Calculated properties

N_O defect in melt-quenched amorphous InGaZnO$_4$ (quench rate: 3 K/ps), O site coordinated by one Ga (1.88 Å), two Zn (2.02, 2.10 Å) and one In (2.29 Å) in the pristine host by DD-PBE0 (remark: a learned potential made the glass; not checked against measurements, and a related check on crystals missed; a single hole may be bound too weakly; one site in one model; includes a lasting rearrangement of the glass) → correlation energy U -0.61 eV